DFT results

Within r2SCAN, amorphous Co66Ta17Ga6B11 (remark: a learned potential made the glass; this method failed its lab check) is found to have a vibrational thermal conductivity at 300 K of 0.66 W/(m K).
amorphous 33.3Al2O3·46.7ZrO2·20BaO was studied in r2SCAN (remark: a learned potential made the glass), where its static dielectric constant equals 14.334.
Within HSE06, Pb at the Al position (Pb_Al) in amorphous Al40O60 (mean over sites) (remark: this method missed its lab check; a learned potential made the glass) is found to have a vertical level above valence band (charge +1 to 0) of 4.05 eV, a vertical level below conduction band (charge +1 to 0) of 1.42 eV, a vertical level above valence band (charge 0 to +1) of 0.58 eV, a vertical level below conduction band (charge 0 to +1) of 4.88 eV, a vertical level above valence band (charge 0 to -1) of 3.52 eV and a vertical level below conduction band (charge 0 to -1) of 1.94 eV.
Within r2SCAN with HSE06's shift, amorphous 55.1SiO2·23.2B2O3·21.7Al2O3 (remark: a learned potential made the glass) is found to have a calculated Tauc gap of 6.814 eV and a refractive index at 633 nm of 1.527.